First-principles data

Ga3Pt2 [P-3m1, no. 164] was studied in MACE-MPA-0 (machine-learned potential), where its E_f equals -0.6 eV per atom.

Within PBE, SnGeSeTe [P4/mmm, no. 123] is found to have an E_f of -0.2 eV per atom.

Within r2SCAN+rVV10, MoTiSi4 [P2/c, no. 13] (remark: doubtful: it includes the strain energy of another functional's geometry) is found to have an E_f of -0.5 eV per atom.

HfGeTi2O8 [P2, no. 3] was studied in PBE, where its E_f equals -2.8 eV per atom.

Within PBE, Hg6SeSTe4 [C222, no. 21] is found to have an E_f of -0.1 eV per atom.

NbSiC2 [P3m1, no. 156] was studied in PBEsol, where its E_f equals 0.0 eV per atom.

Within rev-vdW-DF2, HfWS2Te2 [P-6m2, no. 187] is found to have an E_f of -0.8 eV per atom.

Within r2SCAN, Zr2SrCaO6 [Amm2, no. 38] (remark: doubtful: it includes the strain energy of another functional's geometry) is found to have an E_f of -3.5 eV per atom.